Simulation summary

RbZnScBr6 [P312]
functional: r²SCAN+rVV10
heat of formation: -1.6 eV atom⁻¹

Cs3Rb2KI6 [C2/m]
functional: r²SCAN+rVV10
heat of formation: -1.7 eV atom⁻¹

MoK₂Cl₄F₂ [#2]
functional: r²SCAN+U
heat of formation: -2.1 eV atom⁻¹

Y-V-Ru compound YVRu₂ [#123]
functional: r2SCAN
heat of formation: -0.3 eV atom⁻¹

Ac₂AsH₂I [#164]
functional: r2SCAN
heat of formation: -1.3 eV atom⁻¹

Au-In-Bi compound AuIn₆Bi₂ [#10]
functional: r²SCAN+rVV10
heat of formation: 0.0 eV atom⁻¹

Sr₆As₂PN [#14]
functional: r²SCAN+rVV10
heat of formation: -1.2 eV atom⁻¹

Mn₂La₂Ge₂C [#12]
functional: r2SCAN
heat of formation: -0.6 eV atom⁻¹

Sr-Zn-In-Sn compound Sr₂Zn₃InSn₄ [#115]
functional: r2SCAN
heat of formation: -0.4 eV atom⁻¹

Cu2AuSn [Ama2]
functional: r2SCAN
heat of formation: 0.0 eV atom⁻¹

La-Y-Pd compound La₄YPd₁₅ [#123]
functional: r2SCAN
heat of formation: -0.8 eV atom⁻¹

molybdenum chromium boride Mo₃CrB₄ [#44]
functional: r2SCAN
heat of formation: -0.5 eV atom⁻¹

calcium tin antimonide CaSnSb₂ [#140]
functional: r²SCAN+rVV10
heat of formation: -0.5 eV atom⁻¹

niobium molybdenum ruthenium boride Nb₂MoRu₅B₂ [#127]
functional: r2SCAN
heat of formation: -0.4 eV atom⁻¹

francium manganese chloride Fr₃Mn₂Cl₈ [#12]
functional: r²SCAN+U+rVV10
heat of formation: -1.8 eV atom⁻¹

C₃H₇ClN₆ [#12]
functional: r²SCAN+rVV10
heat of formation: -0.3 eV atom⁻¹

Ca-Ir-In compound CaIrIn₃ [#62]
functional: r2SCAN
heat of formation: -0.5 eV atom⁻¹

Ba-Au-In compound BaAu₄In₃ [#123]
functional: r2SCAN
heat of formation: -0.4 eV atom⁻¹

strontium nickel phosphide Sr₂NiP [#160]
functional: r²SCAN+rVV10
heat of formation: -0.8 eV atom⁻¹

NpTlSe₂Cl [#11]
functional: r²SCAN+rVV10
heat of formation: -1.4 eV atom⁻¹

LiMoO2(PO4) [Pbcn]
functional: r2SCAN
heat of formation: -2.3 eV atom⁻¹

In-Sn-Bi compound In₁₂Sn₆Bi [#166]
functional: r2SCAN
heat of formation: 0.1 eV atom⁻¹

V-Ga-Al compound V₄Ga₃Al [#6]
functional: r2SCAN
heat of formation: -0.3 eV atom⁻¹

La-Au-Zn compound LaAuZn₃ [#63]
functional: r2SCAN
heat of formation: -0.5 eV atom⁻¹

Sr-Ca-Au compound SrCa₃Au₂ [#12]
functional: r2SCAN
heat of formation: -0.6 eV atom⁻¹

C₁₂H₁₀CoKN₁₀ [#15]
functional: r²SCAN+rVV10
heat of formation: 0.0 eV atom⁻¹

Bi₂Rb₃Cl₆F₃ [#164]
functional: r²SCAN+rVV10
heat of formation: -2.1 eV atom⁻¹

Ba-Ir-Pt-Sn compound Ba₂IrPt₃Sn₄ [#115]
functional: r2SCAN
heat of formation: -0.8 eV atom⁻¹

lanthanum palladium silicide La₂PdSi [#38]
functional: r2SCAN
heat of formation: -0.8 eV atom⁻¹

NaVOF₄·H₂O [#33]
functional: r2SCAN
heat of formation: -2.4 eV atom⁻¹

Hf-Zr compound HfZr₃ [#59]
functional: r2SCAN
heat of formation: 0.0 eV atom⁻¹

radium calcium selenide Ra₄CaSe₅ [#166]
functional: r²SCAN+rVV10
heat of formation: -2.2 eV atom⁻¹